Calculated properties

compound; space group; theory; computed band gap [eV]
GaNbC2; P63mc; PBEsol+SOC; 0.2